formula	space group	system	theory	remark	result	measured
Hf2Ir2CoNiAlGa	I212121	-	DFT (r2SCAN)	doubtful: it includes the strain energy of another functional's geometry	enthalpy of formation -0.8 eV atom⁻¹	-
TiPtAuCu	I-4m2	-	PET-MAD-S 1.6 (machine-learned potential)	-	enthalpy of formation -0.5 eV atom⁻¹	-
Ti2FePt	P4/mmm	(110) surface, 10.1 Å film	DFT (PBEsol)	-	surface energy σ 2.3 J/m²	-
La2PdGa	P4/mmm	-	TASK	doubtful	mean density of states in a window of roughly ±0.2 eV centred on E$_{F}$ 0.493 states/eV per atom	-
Ga4AlP4Sb	Cm	(010) surface, 7.9 Å film	HISS+SOC	-	ionization potential (IP) 5.9 eV	-
rhombohedral elemental antimony	-	-	AM05	-	mean density of states in a window of roughly ±0.4 eV centred on E$_{F}$ 0.207 states/eV per atom	-
tetragonal dicobalt germanide (001)	P4/nmm	17.5 Å slab	hybrid DFT (HSE06)	-	theoretical E$_{gap}$ 0.0 eV	bulk Co2Ge (hexagonal, P63/mmc): band gap 0 eV (metallic, no gap)
spinel cadmium indium oxide	Fd$\bar{3}$m	-	PBEsol+U	-	theoretical widest band gap in the vicinity of the Fermi level 0.972 eV; theoretical HOMO-LUMO gap 0.972 eV	-